First-principles data

At the HSE level, InBAl8As6Sb4 (Pm) (remark: doubtful: it includes the strain energy of another functional's geometry) shows a mixing energy relative to BAl4As3Sb2 and InAl4As3Sb2 in the R3m structure of -12.52 meV atom⁻¹.